Computed values

Mg6In2Sn (P42/mnm); r2SCAN; unscreened free-electron (Drude) plasma energy 6.24 eV; unscreened plasma energy (minimum over polarisation directions) 6.13 eV; energy of the lowest plasmon mode 11.77 eV; localised surface plasmon Q factor (−ε_1/ε_2) for 633 nm light 1.7; opaque-surface solar absorptance α_sol 15 %; visible light transmission (VLT) through a 10 nm film 16 %
Y3Mg2Pt3 (P63/mcm); r2SCAN; unscreened free-electron (Drude) plasma energy 2.83 eV; unscreened plasma energy (minimum over polarisation directions) 2.58 eV; energy of the lowest plasmon mode 12.37 eV; localised surface plasmon Q factor (−ε_1/ε_2) for 633 nm light 0.45; opaque-surface solar absorptance α_sol 39 %; visible light transmission (VLT) through a 10 nm film 34 %
La8As3PSe4 (R-3m); r2SCAN+rVV10; unscreened free-electron (Drude) plasma energy 4.05 eV; unscreened plasma energy (minimum over polarisation directions) 3.93 eV; energy of the lowest plasmon mode 1.48 eV; width Δ(ħω) of the transparency band above the plasmon 0.54 eV; opaque-surface solar absorptance α_sol 58 %; visible light transmission (VLT) through a 10 nm film 68 %
Ti2MoP2 (P4/mbm); r2SCAN; unscreened free-electron (Drude) plasma energy 4.45 eV; unscreened plasma energy (minimum over polarisation directions) 4.35 eV; energy of the lowest plasmon mode 21.09 eV; localised surface plasmon Q factor (−ε_1/ε_2) for 633 nm light 0.19; opaque-surface solar absorptance α_sol 39 %; visible light transmission (VLT) through a 10 nm film 26 %
CaGa (Pnma); r2SCAN; unscreened free-electron (Drude) plasma energy 2.82 eV; unscreened plasma energy (minimum over polarisation directions) 2.69 eV; energy of the lowest plasmon mode 11.97 eV; localised surface plasmon Q factor (−ε_1/ε_2) for 633 nm light 0.28; opaque-surface solar absorptance α_sol 46 %; visible light transmission (VLT) through a 10 nm film 37 %
Zr2NiPdCu2Al2 (P-4m2); r2SCAN; unscreened free-electron (Drude) plasma energy 3.52 eV; unscreened plasma energy (minimum over polarisation directions) 3.45 eV; energy of the lowest plasmon mode 15.08 eV; opaque-surface solar absorptance α_sol 48 %; visible light transmission (VLT) through a 10 nm film 34 %; bandwidth of hyperbolic dispersion 0.00 eV
Pt3Bi4Te2 (P31m); r2SCAN+rVV10; unscreened free-electron (Drude) plasma energy 4.89 eV; unscreened plasma energy (minimum over polarisation directions) 4.43 eV; energy of the lowest plasmon mode 16.92 eV; localised surface plasmon Q factor (−ε_1/ε_2) for 633 nm light 0.20; opaque-surface solar absorptance α_sol 34 %; visible light transmission (VLT) through a 10 nm film 21 %
Sc3Pd3In2Sn (Amm2); r2SCAN; unscreened free-electron (Drude) plasma energy 3.08 eV; unscreened plasma energy (minimum over polarisation directions) 1.84 eV; energy of the lowest plasmon mode 11.73 eV; opaque-surface solar absorptance α_sol 45 %; visible light transmission (VLT) through a 10 nm film 23 %; bandwidth of hyperbolic dispersion 0.21 eV